Calculated properties

Calculations on Cs₂RuO₃ (P6̄2c) with r2SCAN+rVV10 yield an atomic volume of 26.6 Å3/atom.
Calculations on BaLaMn₂Se₅ (P4/mmm) with r2SCAN+rVV10 yield an atomic volume of 26.2 Å3/atom.